Calculated properties

crystal; symmetry; method; result
lithium bismuthate; #148; AFQMC on cohesion (against r2SCAN); ΔE_coh (AFQMC − DFT) -0.02 eV/atom
InSiPS₂; #20; r2SCAN+rVV10; mean atomic volume 22.7 Å³ per atom
Nb3InBi; P4/nmm; r2SCAN meta-GGA; mean atomic volume 21.7 Å³ per atom
TiC6; R-3m; r2SCAN+Gutzwiller; ratio of the Gutzwiller effective mass to the band mass 1.13